First-principles data

VNi2B4 (Immm) by r²SCAN => first (lowest) plasmon energy 23.83 eV, hyperbolic window width 0.00 eV
C<sub>4</sub>GaV<sub>8</sub> (No. 12) by r²SCAN => first (lowest) plasmon energy 17.19 eV, hyperbolic window width 0.00 eV
Ca<sub>3</sub>In<sub>4</sub>La (No. 166) by r²SCAN => first (lowest) plasmon energy 10.54 eV
GeMg<sub>2</sub>Ru (No. 194) by r²SCAN => first (lowest) plasmon energy 16.62 eV, light transmittance τ<sub>v</sub> of a 10 nm layer 39 %